[HSE06] Bi2Pt2O7 (Fd-3m), Mn on Pt's site: acceptor ionization energy (0/-1) = 0.52 eV, Ec − ε(0/-1) = 1.57 eV, ε(-1/-2) − Ev = 1.21 eV, Ec − ε(-1/-2) = 0.88 eV
[r2SCAN with HSE06 band edges] chalcopyrite cadmium silicon arsenide, Eu incorporated on the Cd sublattice: zero-phonon line energy E_ZPL for capture of an electron by the defect with charge +1 = 1.07 eV, relaxation energy for electron capture in charge state +1 = 0.13 eV, mean phonon energy Eph for capture of an electron by the +1 charge state = 28 meV, classical NMP barrier (e⁻ capture, initial charge state +1) = 1.76 eV, peak emission energy Eem for electron capture at charge +1 (if radiative) = 0.94 eV, full width at half maximum of the emission band at 300 K for electron capture at charge +1 = 0.20 eV
[r²SCAN] Sc0.5In0.5NbO4 (P2/c), substitutionally disordered alloy: mixing energy = 2.3 meV atom⁻¹, interaction parameter Ω = 0.054 eV per shared site, ρ = 5.52 g/cm^3, departure of the cell volume from Vegard's law (positive if larger) = 0.0 %
[r²SCAN] Sr4In2N (I41/amd), neutral Sr vacancy, site 8e at 0 0.25 0.13, Sr-rich: E_f = 1.9 eV
[r²SCAN] manganese indium carbide (Mn3InC) (Pm-3m), (110)-oriented surface, 2 Mn termination above MnInC: work function Φ = 3.6 eV
[HSE06] Sc2Se3 (C2/m), (10-1) surface, ending in Sc2Se3 over Sc2Se3, from the bulk band edges: E_vac − E_CBM = 4.3 eV
[PBE0] wurtzite beryllium oxide (P63mc), B incorporated on the Be sublattice: metastable ε(-1/-2) − Ev = 9.22 eV, metastable ε(-2/-3) − Ev = 8.36 eV
[r²SCAN] intermetallic LuCu2(101) surface (Imma), 2 Cu termination above Lu: tensile surface stress τ averaged over in-plane directions = 0.0 N/m
[HSE06 on a learned potential's paths] Zn2(TeO3)Br2 (Pccn), Br vacancy diffusion, ion charge: -1, path: the easiest: migration energy ΔEm = 0.68 eV
[r²SCAN] 4H-SiC (P63mc), Mg on Si's site next to P on C's site: energy of the lowest-lying structure found with net charge -1 and pair distance 3.15 Å, referenced to the closest pair = -0.11 eV, energy of the lowest-lying structure found with net charge -1 and pair distance 3.61 Å, referenced to the closest pair = 0.22 eV, energy of the lowest-lying structure found with net charge -1 and pair distance 4.4 Å, referenced to the closest pair = 0.37 eV
[r²SCAN] strontium zinc germanide (SrZn2Ge2) (I4/mmm), (101)-oriented surface, half a plane of Sr termination above Zn: E_surf = 0.8 J/m^2
[r2SCAN with HSE06 band edges] Sr3Ga3SbSi2O14 (P321), Sb-site vacancy: unpaired electron count at charge -5 = 0.00
[r²SCAN] Eu2Rh5B4 (Fmmm), (111) surface, ending in half a plane of Rh over Eu: m_loc of the uppermost Eu sites = 6.82 μB
[r2SCAN+rVV10] Y4C2Te (R-3m): magnetic moment per atom = 0.0 μ_B/atom
[r2SCAN with HSE06 band edges] aluminum arsenate (P3121), antisite Al on the As sublattice, at the chemical potential limit most favorable to the defect (remark: further charges may be stable): ΔHf (EF = E_VBM + Eg/2) = 3.46 eV
[r2SCAN+rVV10 with HSE06 band edges] Sr3TeS2 (Immm), F incorporated on the Te sublattice, at the chemical potential limit most favorable to the defect: ΔHf (EF = E_VBM + Eg/2) = -0.23 eV
[r²SCAN] niocalite (Ca7NbSi4O17F), (11-1)-oriented surface, half a plane of O termination above Ca: mean specific surface energy = 1.01 J/m^2, energy of occupied surface states above the valence band maximum = 0.97 eV, average isotropic surface stress (positive = tensile) = 1.0 N/m
[r²SCAN] CaMoO4 (I41/amd), (110) surface, ending in 2 O over CaMo: shift of the outer O atoms toward the vacuum, relative to the slab midplane = 0.03 Å
[r²SCAN] molybdenum trioxide (Pna21): theoretical VBM–CBM gap = 2.2 eV [lab value: MoO3 (Pnma): band gap 2.9 eV (direct)]
[r²SCAN] tantalum nitride (Ta4N5) (I4/m), (001)-oriented surface, Ta4N5 termination above Ta4N5: tensile surface stress τ averaged over in-plane directions = 4.8 N/m
[r²SCAN] calcium orthostannate (Imma), electron self-trapping (remark: no self-trapped carrier was found): energy gain upon self-trapping = 0.00 eV
[r2SCAN+rVV10] Cu2GeTe0.733Se2.267 (Imm2), substitutionally disordered alloy: mixing energy = 10.7 meV atom⁻¹, interaction parameter Ω = 0.116 eV per shared site, ρ = 5.82 g/cm^3, departure of the cell volume from Vegard's law (positive if larger) = 0.0 %
[HSE06] SCBO(101) surface (I-42m), CuO2 termination above O, from the bulk band edges: E_vac − E_CBM = 2.5 eV
[HSE06] InGaP (10.8% In) (F-43m), substitutionally disordered alloy: theoretical VBM–CBM gap = 2.3 eV